crystal  symmetry  functional  result
CaAl2Si2-type BaMg$_{2}$As$_{2}$  -  DFT-r2SCAN  theoretical Kane energy at the minimum direct band gap 4.15 eV
Fe3Ir8  C2/m  DFT-r2SCAN  shear modulus μ 163 GPa; Young's modulus E 415 GPa
MgZn$_{2}$N$_{2}$  P-3m1, trigonal  an optimally tuned hybrid (PBE-based)  tuned short-range exact-exchange mixing parameter 17.4 %; Wannier spread Ω of the orbital used for tuning 1.66 Å²
Sc$_{4}$Al$_{4}$O$_{11}$  P1, triclinic  DFT-r2SCAN  volume per atom 9.7 Å³/atom